First-principles data

We ran optB86b-vdW on r²SCAN geometries on W diffusion by exchange with a vacancy in Ni$_2$Al$_3$ (P$\bar{3}$m1) (substitutional on the Al site, paired with V_Al) (remark: not checked against measurements) and found that its solute-vacancy binding energy (positive if they attract) is 0.11 eV.